Calculated properties

[transition-state theory on rev-vdW-DF2//r²SCAN+rVV10 (no better than guessing on published processes)] bare Mo(110) against amorphous Si₃N₄ having 4.3 NH₂ and 4.3 NH sites per nm², initial uptake of bis(ethylbenzene)molybdenum after the inhibitor butanal (100 Pa; a layer with a one-molecule gap in each cell wherever it stays), P_prec = 10 Pa (remark: this method missed its lab check on sticking probabilities; first steps on ideal surfaces, not a film's selectivity; one patch of a glass that a learned potential made; the slab has a lower form; this approach missed its lab check on selectivity; uptake on Mo(110) may be too high; uptake on Si3N4 is rough): log10(R_Mo(110)/R_Si₃N₄) for uptake at 150 °C = -1.2, log10(R_Mo(110)/R_Si₃N₄) for uptake at 250 °C = -0.8, log10(R_Mo(110)/R_Si₃N₄) for uptake at 350 °C = -0.5